Calculated properties

Compound, Symmetry, Theory, net magnetic moment μ [μB/atom]
CoPdGa2, P4/mmm, r²SCAN, 0.25